Formula	Symmetry	System	Method	Remark	Result
GdTi2Mn3	P4/mmm	-	DFT-PBEsol	not the ground state	bulk modulus 120 GPa
BiF6HgLi	P3	-0.5% uniaxial strain along [0001]	DFT-r2SCAN	-	lowest optical phonon at the zone centre (negative if imaginary) 53.05 cm⁻¹; mean electronic relative permittivity 3.193; long-wavelength refractive index (mean over directions) 1.787; birefringence (extraordinary less ordinary index) 0.042
IrPSb	P21/c	-3% biaxial strain in the (001) plane	DFT-r2SCAN	without LO-TO splitting	highest zone-center phonon frequency 492 cm⁻¹
AuCdI3	C2/m	-	PBEsol+D3(BJ)	-	mean electron effective mass 0.17 electron masses